Calculated properties

## amorphous Zn80Sn20 oxide
r2SCAN+rVV10 results
remark: a learned potential made the glass; this method failed its lab check; its conductivities tend to be low
thermal conductivity (Allen-Feldman, 300 K): 0.782 W/(m K)
α(300 K): 0.291 mm²/s

## zinc gallium tungsten indium oxide glass (Zn$_{0.36}$Ga$_{0.33}$W$_{0.17}$In$_{0.14}$O$_{1.575}$)
r2SCAN+rVV10 results
remark: a learned potential made the glass; this method failed its lab check; its conductivities tend to be low
thermal conductivity (Allen-Feldman, 300 K): 0.663 W/(m K)
α(300 K): 0.276 mm²/s

## Ge-Si-Te-Se glass (27 at.% Si, 21 at.% Te and 16 at.% Se, balance Ge)
DFT-r2SCAN results
remark: a learned potential made the glass
DC dielectric constant: 15.962

## Ti-Al-O glass (cation ratio Ti:Al = 91:9)
r2SCAN+rVV10 results
remark: a learned potential made the glass
harmonic specific heat at 500 K: 0.833 kJ/(kg K)
harmonic specific heat at 600 K: 0.866 kJ/(kg K)

## SiBaON glass (37.5 at.% Si, 4.6 at.% Ba, 14.5 at.% O and 43.4 at.% N)
r2SCAN with HSE06's shift results
remark: a learned potential made the glass
calculated Tauc optical gap: 4.545 eV
real part of the refractive index at 633 nm: 1.910

## Si$_{3}$N$_{4}$ glass, H interstitial defect
DFT-HSE06 results
remark: this method failed its lab check in oxides; a learned potential made the glass; the carrier often lies away from the defect
site-to-site standard deviation of the ε(+1/0) transition level relative to the valence band maximum: 0.30 eV
site-to-site standard deviation of the ε(0/-1) transition level relative to the valence band maximum: 0.78 eV

## amorphous Ta86Nb14 oxide
r2SCAN+rVV10 results
remark: a learned potential made the glass
harmonic specific heat at 100 K: 0.134 kJ/(kg K)
harmonic specific heat at 150 K: 0.197 kJ/(kg K)
harmonic specific heat at 200 K: 0.245 kJ/(kg K)
harmonic specific heat at 250 K: 0.282 kJ/(kg K)
harmonic specific heat at 300 K: 0.309 kJ/(kg K)
harmonic specific heat at 400 K: 0.346 kJ/(kg K)

## Ge$_{2}$Si$_{5}$Se$_{3}$ glass
r2SCAN+rVV10 results
remark: a learned potential made the glass
optical dielectric constant: 11.8
relative permittivity ε$_{r}$ (static): 13.8

## aluminum zirconium silicon oxide glass (Al$_{0.38}$Zr$_{0.35}$Si$_{0.27}$O$_{1.81}$)
DFT-r2SCAN results
remark: a learned potential made the glass
DC dielectric constant: 11.069

## Ge-Te-Sb-S glass (30 at.% Te, 26 at.% Sb and 11 at.% S, balance Ge)
r2SCAN+rVV10 results
remark: a learned potential made the glass
dens.: 5.41 g/cm³

## germanium lead oxide glass (Ge$_{0.61}$Pb$_{0.39}$O$_{1.61}$)
r2SCAN+rVV10 results
remark: a learned potential made the glass
mass density ρ$_{m}$: 5.824 g/cm³
Young's modulus E: 38.648 GPa
average cation CN: 4.494
average bond length: 2.090 Å
energy of formation ΔE$_{f}$: -1.639 eV atom⁻¹

## amorphous Si56La36Ti8 oxide
r2SCAN+rVV10 results
remark: a learned potential made the glass
harmonic specific heat at 500 K: 0.599 kJ/(kg K)
harmonic specific heat at 600 K: 0.628 kJ/(kg K)

## ZTO glass (Sn:Zn = 61:39)
r2SCAN+rVV10 results
remark: a learned potential made the glass; this method failed its lab check; its conductivities tend to be low
thermal conductivity at 600 K from Allen-Feldman theory: 0.924 W/(m K)

## Zr-Si-N glass (29 at.% Si and 20 at.% N, balance Zr)
DFT-r2SCAN results
remark: a learned potential made the glass
mass density ρ$_{m}$: 5.663 g/cm³
average coordination number: 10.23
average bond length: 2.843 Å
energy of formation ΔE$_{f}$: -0.969 eV atom⁻¹

## glassy Zr-Si (22 at.% Si, balance Zr)
DFT-r2SCAN results
remark: a learned potential made the glass
mass density ρ$_{m}$: 6.088 g/cm³
average coordination number: 12.073
average bond length: 3.113 Å
energy of formation ΔE$_{f}$: -0.345 eV atom⁻¹

## Al-doped Y$_{2}$O$_{3}$ glass (19 cation % Al)
r2SCAN+rVV10 results
remark: a learned potential made the glass
harmonic specific heat at 500 K: 0.558 kJ/(kg K)
harmonic specific heat at 600 K: 0.574 kJ/(kg K)